DFT results

| crystal | case | method | remark | result |
|---|---|---|---|---|
| amorphous SiO2 with 1.4 free OH per nm² | etch step (*O)2SiF2 + H2O(g) → (*O)SiF2(OH) + *OH (H2O breaking the Si-O back bond; once the site has reacted with 1 HF), at the Si that starts bonded to F at 1.58, F at 1.58, O at 1.59 and O at 1.60 Å, whose 1.60 Å bond breaks, 1.45 nm² cell | HSE06-D3(BJ)//r2SCAN+rVV10 | r2SCAN+rVV10 missed its lab check on barriers; one patch of a glass that a learned potential made; one site of one small amorphous model; the surface is metastable, as it has a lower form | activation barrier (from the adsorbed state) 1.05 eV; transition-state energy (relative to the separated reactants) 0.70 eV; reverse barrier 0.76 eV; overall barrier (largest rise from any state to a later one) 1.05 eV |
| Si(111), with one Br on each top Si atom | etch step (*Si)3SiBr + HF(g) → (*Si)3SiF + HBr(g) (HF replacing Br), 1.15 nm² cell | RPBE//r2SCAN+rVV10 | r2SCAN+rVV10 missed its lab check on barriers; a higher saddle may lie on the way | activation barrier (from the adsorbed state) 2.01 eV; transition-state energy (relative to the separated reactants) 2.00 eV; reverse barrier (from the adsorbed products) 2.50 eV |